DFT results

DFT-HSE06 run on O vacancy that has trapped two H in amorphous In–Ga–Zn oxide of composition In:Ga:Zn = 3:2:1, mean over sites (remark: a learned potential made the glass; not checked against measurements) finished: reaction energy per H of filling the vacancy from H2 gas (negative if favourable) (charge 0 when empty and 0 when filled, Fermi level at the conduction band minimum) = 0.14 eV, reaction energy per H of filling the vacancy from H2 gas (negative if favourable) (charge +2 when empty and 0 when filled, Fermi level at the conduction band minimum) = 0.21 eV
DFT-HSE06 run on H-occupied O vacancy in amorphous In-Ga oxide with In:Ga = 1:2, mean over sites (remark: a learned potential made the glass; not checked against measurements) finished: reaction energy per H of filling the vacancy from H2 gas (negative if favourable) (charge 0 when empty and +1 when filled, Fermi level at the conduction band minimum) = -0.18 eV, reaction energy per H of filling the vacancy from H2 gas (negative if favourable) (charge +2 when empty and +1 when filled, Fermi level at the conduction band minimum) = -0.64 eV
HISS run on O vacancy with two H inside, in amorphous InZnO (cation ratio In:Zn = 1:3), mean over sites (remark: a learned potential made the glass; not checked against measurements) finished: reaction energy per H of filling the vacancy from H2 gas (negative if favourable) (charge 0 when empty and 0 when filled, Fermi level at the conduction band minimum) = 0.06 eV, reaction energy per H of filling the vacancy from H2 gas (negative if favourable) (charge +2 when empty and 0 when filled, Fermi level at the conduction band minimum) = 0.08 eV
DFT-r2SCAN run on an O vacancy holding two H in amorphous In-Ga-Zn oxide (In:Ga:Zn = 5:1:6), mean over sites (remark: a learned potential made the glass; not checked against measurements) finished: reaction energy per H of filling the vacancy from H2 gas (negative if favourable) (charge 0 when empty and 0 when filled, Fermi level at the conduction band minimum) = 0.19 eV, reaction energy per H of filling the vacancy from H2 gas (negative if favourable) (charge +2 when empty and 0 when filled, Fermi level at the conduction band minimum) = 0.52 eV
DFT-HSE06 run on an O vacancy holding one H in amorphous In-Ga oxide (In:Ga = 1:5), mean over 7 sites with 1 In + 2 Ga around the site (remark: a learned potential made the glass; not checked against measurements) finished: reaction energy per H of filling the vacancy from H2 gas (negative if favourable) (charge +2 when empty and +1 when filled, Fermi level at the conduction band minimum) = -1.39 eV
DFT-r2SCAN run on H-occupied O vacancy in amorphous Ga-Zn oxide with Ga:Zn = 5:1, mean over sites (remark: a learned potential made the glass; not checked against measurements) finished: reaction energy per H of filling the vacancy from H2 gas (negative if favourable) (charge 0 when empty and +1 when filled, Fermi level at the conduction band minimum) = 0.16 eV, reaction energy per H of filling the vacancy from H2 gas (negative if favourable) (charge +2 when empty and +1 when filled, Fermi level at the conduction band minimum) = -0.82 eV
DFT-HSE06 run on O vacancy that has trapped two H in amorphous In–Ga–Zn oxide of composition In:Ga:Zn = 1:1:4, mean over sites (remark: a learned potential made the glass; not checked against measurements) finished: reaction energy per H of filling the vacancy from H2 gas (negative if favourable) (charge 0 when empty and 0 when filled, Fermi level at the conduction band minimum) = 0.05 eV, reaction energy per H of filling the vacancy from H2 gas (negative if favourable) (charge +2 when empty and 0 when filled, Fermi level at the conduction band minimum) = -0.15 eV
DFT-HSE06 run on an O vacancy holding one H in amorphous In-Ga oxide (In:Ga = 2:1), mean over 3 sites with 4 In around the site (remark: a learned potential made the glass; not checked against measurements) finished: reaction energy per H of filling the vacancy from H2 gas (negative if favourable) (charge 0 when empty and +1 when filled, Fermi level at the conduction band minimum) = -0.50 eV
HISS run on an O vacancy holding one H in amorphous In-Zn oxide (In:Zn = 1:1), mean over sites (remark: a learned potential made the glass; not checked against measurements) finished: reaction energy per H of filling the vacancy from H2 gas (negative if favourable) (charge 0 when empty and +1 when filled, Fermi level at the conduction band minimum) = -0.44 eV, reaction energy per H of filling the vacancy from H2 gas (negative if favourable) (charge +2 when empty and +1 when filled, Fermi level at the conduction band minimum) = -0.77 eV
DFT-HSE06 run on an O vacancy holding one H in amorphous In2O3, mean over 11 sites with 4 In around the site (remark: a learned potential made the glass; not checked against measurements) finished: reaction energy per H of filling the vacancy from H2 gas (negative if favourable) (charge +2 when empty and +1 when filled, Fermi level at the conduction band minimum) = 0.18 eV
HISS run on O vacancy with two H inside, in amorphous GaZnO (cation ratio Ga:Zn = 2:1), mean over sites (remark: a learned potential made the glass; not checked against measurements) finished: reaction energy per H of filling the vacancy from H2 gas (negative if favourable) (charge 0 when empty and 0 when filled, Fermi level at the conduction band minimum) = 0.01 eV, reaction energy per H of filling the vacancy from H2 gas (negative if favourable) (charge +2 when empty and 0 when filled, Fermi level at the conduction band minimum) = -0.85 eV